First-principles data

[PET-MAD-S 1.6+D3(BJ) (machine-learned potential)] HfPt2S6 (space group #12): mean atomic volume = 20 Å^3/atom